First-principles data

DFT-LDA predicts that ScHSSe (space group Cmc21) has a mean electron effective mass of 0.98 electron masses. r²SCAN+rVV10 gives GaAl5P4As2 (space group Cm) (ε_biax = -1% in the (001) plane) a theoretical smallest direct gap of 1.939 eV. DFT (PBEsol) predicts that Fe2AsI (space group R3m) (with the lattice vectors of Fe2AsBr) has a net magnetic moment of 0.85 μB per atom. r2SCAN meta-GGA gives IrNi3Cu2 (space group P-3m1) a density of 11.84 g/cm³, a mean distance to the nearest neighbour of 2.513 Å, a lattice constant a of 5.068 Å, a lattice constant c of 6.246 Å and a mean distance from the Ir site to its 12 nearest neighbours of 2.542 Å.